Computed values

| formula | space group | theory | optical dielectric constant (real part, 633 nm) | optical dielectric constant (imaginary part, 633 nm) |
|---|---|---|---|---|
| monoclinic Sc-Pt-Ga compound Sc8PtGa2 | C2/m | r²SCAN | -4.3 | 17 |